DFT (r2SCAN) predicts that Al1 La1 Pb1 S4 [P21/m] (remark: doubtful: the k-points may have missed a band edge, or a crossing of bands) has a CBM effective mass of 0.88 mₑ.
DFT-LDA gives As1 La1 O3 [R3m] (remark: doubtful: it relaxed to a cell whose proportions differ from the given one's by over 8%) a CBM effective mass of 1.03 mₑ.
rVV10 gives C2H6Hg [P21/c] a CBM effective mass of 0.80 mₑ.
TASK gives Cu2 Hg1 S2 Se2 Si1 [Fmm2] a CBM effective mass of 0.20 mₑ.
rev-vdW-DF2 predicts that N [P63/mmc] (+2% biaxial strain in the (0001) plane, other dimensions held) has a CBM effective mass of 1.89 mₑ.
vdW-DF-C09 gives Ca1 S1 Se1 Zn1 [P63mc] a CBM effective mass of 0.16 mₑ.
LAK gives Al1 Cd1 N1 O1 [Pmc21] a CBM effective mass of 0.26 mₑ.
DFT-LDA gives C1 F1 N1 [Pmmn] a CBM effective mass of 1.31 mₑ.